First-principles data

[r2SCAN] Ag1 Mg4 Pt2 [I4/mmm]: weight loss as magnesium in the first decomposition step = 2.0 %
[r2SCAN] Mg3HgTe4 [I-42m]: weight loss as magnesium in the first decomposition step = 4.7 %